compound, case, functional, remark, result
the aqueous equilibrium [Cd(OH)(H2O)5]⁺ ⇌ [Cd(OH)2(H2O)4] + H⁺, -, ωB97M-V/SMD//B3LYP-D4 with 12 explicit outer waters, this method missed its lab check; the method's mean absolute error on like measurements is 1.6 log units, ionisation constant pKa at 25 °C 10.0; ΔG° of reaction at 25 °C 57.0 kJ mol⁻¹
acid dissociation equilibrium HCN ⇌ H⁺ + CN⁻ in aqueous solution, "ligand, in any protonation state: cyanide", PBE0-D3(BJ)/SMD//B3LYP-D4 with 12 explicit outer waters, the method's mean absolute error on like measurements is 1.6 log units, ionisation constant pKa at 25 °C 5.4
acid dissociation equilibrium C8H6O4 ⇌ H⁺ + C8H5O4⁻ in aqueous solution, "ligand, in any protonation state: phthalate", PBE0-D3(BJ)/SMD//B3LYP-D4 with no outer waters and a literature proton hydration energy, the same calculation in ωB97M-V/SMD missed its lab check; the method's mean absolute error on like measurements is 3.8 log units, ionisation constant pKa at 25 °C 6.0
the aqueous equilibrium [Cu(C2H8N2)(H2O)]⁺ ⇌ [Cu(C2H8N2)(OH)] + H⁺, "ligand, in any protonation state: ethylenediamine", DLPNO-CCSD(T)/CBS//B3LYP-D4 plus ωB97M-V/SMD solvation with no outer waters and a literature proton hydration energy, the same calculation in ωB97M-V/SMD missed its lab check; the method's mean absolute error on like measurements is 4.4 log units, ionisation constant pKa at 25 °C 11.0
the aqueous equilibrium [VO(OH)(H2O)4]²⁺ ⇌ [VO2(H2O)4]⁺ + H⁺, -, PBE0-D3(BJ)/SMD//B3LYP-D4 with 12 explicit outer waters, the same calculation in ωB97M-V/SMD missed its lab check; the method's mean absolute error on like measurements is 2.2 log units, ionisation constant pKa at 25 °C -4.0
the aqueous equilibrium [Ge(OH)4] + H2O ⇌ [Ge(OH)5]⁻ + H⁺, -, r2SCAN-D4/SMD//B3LYP-D4 with no outer waters and a literature proton hydration energy, the same calculation in ωB97M-V/SMD missed its lab check; the method's mean absolute error on like measurements is 4.0 log units, ionisation constant pKa at 25 °C 10.8
the aqueous equilibrium [Ru(C2H3O2)(H2O)5]²⁺ ⇌ [Ru(C2H3O2)(OH)(H2O)4]⁺ + H⁺, "ligand, in any protonation state: acetate", LC-ωPBE-D3(BJ)/SMD//B3LYP-D4 with no outer waters and a literature proton hydration energy, the same calculation in ωB97M-V/SMD missed its lab check; the method's mean absolute error on like measurements is 4.1 log units; a structure keeps a stray imaginary mode, ionisation constant pKa at 25 °C -0.8
the aqueous equilibrium [Sb(C3H2O4)(OH)(H2O)] + H2O ⇌ [Sb(C3H2O4)(OH)2(H2O)]⁻ + H⁺, "ligand, in any protonation state: malonate", LC-ωPBE-D3(BJ)/SMD//B3LYP-D4 with no outer waters and a literature proton hydration energy, the same calculation in ωB97M-V/SMD missed its lab check; the method's mean absolute error on like measurements is 4.1 log units, ionisation constant pKa at 25 °C 8.2